Computed values

[EAM (force field)] Ta5Ag3 (C2/m), -0.8% biaxial strain in the (010) plane: strain energy = 1.760 meV/atom, mean in-plane normal stress in the tension-positive convention = -1.956 GPa
[r2SCAN+D3(BJ)] C4H4N8O2 (P21/c), +2.4% uniaxial strain along [001]: strain energy = 0.055 meV/atom, uniaxial stress σ (positive in tension) = 0.093 GPa
[PBEsol] Sc6IrCo5 (Cmmm), +3% uniaxial strain along [001] (remark: doubtful): strain energy = 4.433 meV/atom
[r2SCAN] ZrSiTe, isolated sheet, +3% uniaxial strain along a shortest lattice vector (remark: doubtful): strain energy = 11.00 meV/atom
[MACE-MPA-0 (machine-learned potential)] TaIrCo4 (F-43m), -1.5% biaxial strain in the (001) plane: strain energy = 7.384 meV/atom, mean in-plane normal stress in the tension-positive convention = -6.460 GPa
[PBEsol] Ba2ZnBi2 (Ibam), +1.2% uniaxial strain along [010]: strain energy = 0.885 meV/atom, uniaxial stress σ (positive in tension) = 0.706 GPa
[N12] Au2CuAgIn4Te8 (Amm2), +1% biaxial strain in the (001) plane: strain energy = 0.830 meV/atom, mean in-plane normal stress in the tension-positive convention = 0.457 GPa
[MACE-MPA-0 (machine-learned potential)] cubic TaC, +0.8% biaxial strain in the (001) plane: strain energy = 3.602 meV/atom, mean in-plane normal stress in the tension-positive convention = 6.350 GPa
[MACE-MPA-0+D3(BJ) (machine-learned potential)] BaHfSb2O8 (C2/m), +0.75% biaxial strain in the (001) plane: strain energy = 0.586 meV/atom, mean in-plane normal stress in the tension-positive convention = 0.710 GPa
[rigid-ion Morse (force field)] SrTi3O7 (P2_1/m), -2% uniaxial strain along [100]: strain energy = 2.156 meV/atom, uniaxial stress σ (positive in tension) = -2.728 GPa
[r2SCAN+D3(BJ)-ATM] Ta2SnO6 (C2/c), -2% uniaxial strain along [010]: strain energy = 2.484 meV/atom, uniaxial stress σ (positive in tension) = -3.015 GPa
[r2SCAN] Hg2Cd3Se4Te (Imm2), +2% biaxial strain in the (100) plane, other dimensions held: strain energy = 7.363 meV/atom, mean in-plane normal stress in the tension-positive convention = 2.013 GPa
[LDA] Sr4Te3S (Pm-3m), +2% uniaxial strain along [001], other dimensions held: strain energy = 3.442 meV/atom, uniaxial stress σ (positive in tension) = 1.827 GPa
[MACE-MPA-0 (machine-learned potential)] Hf2Nb2WC5 (R3m), +1.6% biaxial strain in the (0001) plane: strain energy = 10.08 meV/atom, mean in-plane normal stress in the tension-positive convention = 8.553 GPa
[MACE-MPA-0 (machine-learned potential)] CoNi4Ru2Al4 (P3m1), +2.25% shear strain between [11-20] and [1-100]: strain energy = 1.075 meV/atom, shear stress σ_s = 1.174 GPa
[EAM (force field)] TiWAl6 (C2/m), +0.5% uniaxial strain along [100] (remark: doubtful: it relaxed to a cell whose proportions differ from the given one's by over 8%): strain energy = 0.071 meV/atom, uniaxial stress σ (positive in tension) = 0.262 GPa
[r2SCAN] VGe2 (P6222), -2% biaxial strain in the (0001) plane: strain energy = 13.22 meV/atom, mean in-plane normal stress in the tension-positive convention = -7.281 GPa
[SevenNet-0 (machine-learned potential)] Ir7Ni3 (C2/m), +0.75% biaxial strain in the (001) plane: strain energy = 1.744 meV/atom, mean in-plane normal stress in the tension-positive convention = 2.744 GPa
[rigid-ion Morse (force field)] MgSiO3 ilmenite, +3% biaxial strain in the (11-20) plane: strain energy = 12.82 meV/atom, mean in-plane normal stress in the tension-positive convention = 6.371 GPa
[PET-MAD-S 1.6 (machine-learned potential)] Y6Ru4ZnCd (P4/mmm), -2.25% uniaxial strain along [001], other dimensions held: strain energy = 3.909 meV/atom, uniaxial stress σ (positive in tension) = -2.739 GPa
[PET-MAD-S 1.6+D3(BJ) (machine-learned potential)] LuTaO4 (Cmc2_1), +3% uniaxial strain along [001]: strain energy = 7.249 meV/atom, uniaxial stress σ (positive in tension) = 6.081 GPa
[MACE-MPA-0+D3(BJ) (machine-learned potential)] Cu2SiSe3 (Cc), +0.75% biaxial strain in the (010) plane: strain energy = 0.768 meV/atom, mean in-plane normal stress in the tension-positive convention = 0.807 GPa
[r2SCAN] AlGa (R-3m), -0.5% biaxial strain in the (0001) plane (remark: doubtful: the k-mesh, or the interpolation on it, may be too coarse): strain energy = 0.393 meV/atom, mean in-plane normal stress in the tension-positive convention = -0.733 GPa
[LDA] CaH2 (Fm-3m), -1% biaxial strain in the (001) plane: strain energy = 1.024 meV/atom, mean in-plane normal stress in the tension-positive convention = -1.143 GPa
[rev-vdW-DF2] C2N2 (Pbca), +2% biaxial strain in the (001) plane: strain energy = -0.047 meV/atom, mean in-plane normal stress in the tension-positive convention = 0.273 GPa
[PET-MAD-S 1.6+D3(BJ) (machine-learned potential)] C4Si (R3m), +2.4% uniaxial strain along [0001], other dimensions held: strain energy = 12.13 meV/atom, uniaxial stress σ (positive in tension) = 21.34 GPa
[rev-vdW-DF2] IF5 (Cmc21), +2% biaxial strain in the (001) plane: strain energy = 0.582 meV/atom, mean in-plane normal stress in the tension-positive convention = 0.287 GPa
[r2SCAN] palmierite-type Sr3V2O8, +1.5% biaxial strain in the (0001) plane: strain energy = 2.335 meV/atom, mean in-plane normal stress in the tension-positive convention = 1.960 GPa
[PBEsol] Pb5SnS5Se (Pm), -2% uniaxial strain along [100]: strain energy = 2.054 meV/atom, uniaxial stress σ (positive in tension) = -1.205 GPa
[PET-OMat-S (machine-learned potential)] YbPt (Pm-3m), +2.4% biaxial strain in the (111) plane, other dimensions held: strain energy = 17.78 meV/atom, mean in-plane normal stress in the tension-positive convention = 5.548 GPa
[PBEsol] B1 YN, -1.5% biaxial strain in the (111) plane: strain energy = 8.158 meV/atom, mean in-plane normal stress in the tension-positive convention = -6.001 GPa
[PET-MAD-S 1.6 (machine-learned potential)] TaW4MoN6 (P-6m2), +1.5% biaxial strain in the (11-20) plane: strain energy = 8.166 meV/atom, mean in-plane normal stress in the tension-positive convention = 8.470 GPa